SrZn2Ga2N4 (space group P4/m), (110) surface, slab: large
functional: the study of adsorption in HSE06 (starting from r2SCAN's structures)
remark: at this coverage
energy of hydrogen adsorption with the Heyd–Scuseria–Ernzerhof (HSE06) functional: -0.50 eV

Zr4Ga3Si4 (space group Cmcm), (010) surface
functional: the study of adsorption in HSE06 (starting from r2SCAN's structures)
energy of hydrogen adsorption with the Heyd–Scuseria–Ernzerhof (HSE06) functional: 0.06 eV